MoSe₂ bilayer in the fully eclipsed AA configuration (AbA AbA), layers pressed together at 1 GPa, registry given from bottom to top, anions as capital letters by HSE06-D3(BJ) on r2SCAN+rVV10 geometries (remark: not checked against measurements; sensitive to the layer spacing, which this method didn't relax) => generalised stacking-fault enthalpy measured from the AbA BcB registry 174.61 meV per unit cell
parallel bilayer of H-MoTe2 midway between AbA BcB and AbA CaC stacking, layers pressed together at 2 GPa, registry given from bottom to top, anions as capital letters by rev-vdW-DF2 (remark: not checked against measurements; sensitive to the choice of valence shells) => generalised stacking-fault enthalpy measured from the AbA BcB registry 41.84 meV per unit cell, interlayer spacing d (between the facing atomic planes) 3.334 Å